Calculated properties

Compound & Case & Method & Remark & Total spin population on the Si atoms [electrons] & Total spin population on the Te atoms [electrons] \\
\hline
Si-I & vacancy–tellurium complex ($\mathrm{V_{Si}}$–$\mathrm{Te_{Si}}$), charge 0, spin 1, about C3v symmetry & PBEsol on HSE06 geometries & the ground state is unsure & 1.97 & 0.03 \\